First-principles data

SiI3N(C(CH3)(NCH3))(CH3) on CoSi2(110) with mixed Co–Si termination by rev-vdW-DF2 (remark: a lower, chelated state may have been missed; some starts fell apart, so it may be short-lived) → shortest bond from adsorbate N to surface Si 1.77 Å, shortest bond from adsorbate C to surface Si 2.04 Å, shortest bond from adsorbate I to surface Co 2.64 Å, longest C-N bond length within the adsorbate 1.53 Å, C-C bond length within the adsorbate 1.53 Å, N-Si bond length within the adsorbate 1.71 Å
NH2 adsorbed on amorphous Si3N4 with 4.3 F and 4.3 NH per nm², coverage 0.86 per nm², intact by r²SCAN+rVV10 (remark: one small patch, and a learned potential made the glass; the surface is metastable, as it has a lower form; a bond of the surface opens) → shortest bond from adsorbate N to surface Si 1.71 Å, largest change in N-H bond length on adsorption -0.020 Å